DFT results

Formula	Space group	Method	Remark	Energy of mixing from Pt4Ni and Pt4Ag in the R-3m structure [meV/atom]
Pt$_8$NiAg	P2/m, #10	DFT-LDA	doubtful: it includes the strain energy of another functional's geometry	26.14